r2SCAN run on MgTi4Co5 (P4/mmm), (001) surface finished: specific surface energy = 1.54 J/m²
r2SCAN+rVV10 run on Sc5Sb4Se (Immm), (105) surface finished: specific surface energy = 0.69 J/m²
r2SCAN run on orthorhombic Sr₃Mg₇Ga₄ (011) (Immm, orthorhombic) finished: specific surface energy = 0.73 J/m²
r2SCAN run on monoclinic MnPdO₄ (111̄) (P2₁/c, monoclinic) finished: specific surface energy = 1.07 J/m²
r2SCAN run on monoclinic BaGa₄O₇ (001) (C2/c, monoclinic) finished: specific surface energy = 1.04 J/m²
PBEsol run on Heusler MgNi₂Sb (221), no spin (remark: perhaps lowered by a distortion) finished: specific surface energy = 1.02 J/m²
r2SCAN run on monoclinic Li₄Sr₃Si₂N₆ (111̄) (C2/m, monoclinic) finished: specific surface energy = 0.94 J/m²
r2SCAN run on orthorhombic TiV₂Cr (110) (Immm, orthorhombic) finished: specific surface energy = 2.54 J/m²